Simulation summary

With r2SCAN+D4, we obtain for a neutral Hg-on-Ca antisite defect in Ca2HgBr6 in No. 12 (27-atom cell, chemical potentials of the pure elements) (remark: doubtful: it includes the strain energy of another functional's geometry) a defect formation enthalpy ΔHf of 5.4 eV. Calculations on a neutral Ir-on-Ni antisite defect in Hf5IrNi2 in No. 69 (32-atom cell, chemical potentials of the pure elements) with vdW-DF2 (remark: doubtful: it includes the strain energy of another functional's geometry) yield a defect formation enthalpy ΔHf of -0.6 eV. With r2SCAN, we obtain for the (10-10) NbAu2 surface in No. 191 (12.0 Å slab) an average distance from each atom to its closest neighbor of 2.717 Å, a distance between the top and bottom atomic planes of the slab of 10.84 Å and a shortest interatomic contact of 2.692 Å. With PBEsol, we obtain for ScHf3Al8 in Cm a mean density of states in a window of roughly ±0.4 eV centred on EF of 0.370 states/eV per atom. With PBEsol, we obtain for BaFeNiP2 in No. 44 a length of lattice vector a of 3.767 Å, a length of lattice vector b of 3.767 Å and a lattice constant c of 12.31 Å. Calculations on Sc2Rh5AlB2 in P4/mbm with r2SCAN yield a length of lattice vector a of 9.265 Å and a lattice constant c of 3.049 Å. Calculations on Rb2PdSSe in No. 36 with HSE06 yield a calculated largest energy gap near the Fermi level of 2.119 eV and a calculated energy of the lowest unoccupied state relative to the highest occupied state of 2.119 eV. With LDA, we obtain for the neutral Al self-interstitial in Al4Sb3P in No. 215 (32-atom supercell) (remark: doubtful) a total magnetization of the cell of 0.046 Bohr magnetons and a maximum site-projected spin moment of 0.001 Bohr magnetons. With rev-vdW-DF2, we obtain for the (100) YPdAs surface in No. 62 (6.9 Å slab) a calculated bandgap of 0.0 eV. Calculations on the (10-10) KPbBi surface in No. 186 (12.0 Å slab) with PET-OMAD-S (machine-learned potential) yield a surface energy γ of 0.5 J/m2. Calculations on Bi8O8Te3S in P4/mmm with MACE-MPA-0 (machine-learned potential) yield a B0 of 87 GPa. Calculations on the (010) surface of Zr2IrP in P21/m (7.6 Å film) with HSE06 yield a calculated bandgap of 0.0 eV. With HSE06, we obtain for Na2CdSTe in No. 156 a calculated largest energy gap near the Fermi level of 2.224 eV and a calculated energy of the lowest unoccupied state relative to the highest occupied state of 2.224 eV. With r2SCAN, we obtain for Ti-site vanadium in TiPd2Zn in No. 139 (substitution level 1/8) a length of lattice vector a of 3.945 Å, a lattice constant c of 7.460 Å, a doped-site bond distance d_avg, averaged over the 12 nearest neighbours of 2.739 Å and a volumetric strain based on volume per atom of -0.139 %. With PBEsol, we obtain for the (10-11) Tl2CrF6 surface in No. 164 (10.4 Å slab) a surface energy γ of 0.1 J/m2. With r2SCAN, we obtain for the neutral Sn self-interstitial in Zr5AlSn3 in No. 193 (36-atom cell, chemical potentials of the pure elements) a defect formation enthalpy ΔHf of 3.8 eV.